MgCdTeSe (I2_12_12_1, no. 24) / r2SCAN+rVV10 shifted to the HSE06 gap / refractive index at 589 nm for light polarized along a: 2.60 / nb(589 nm): 2.60 / index of refraction for c-polarized light (589 nm): 2.59
LaAgO2 (P6_3/mmc, no. 194) / r2SCAN / effective mass of electrons in the (001) plane: 0.99 m₀ / electron effective mass along c: 0.63 m₀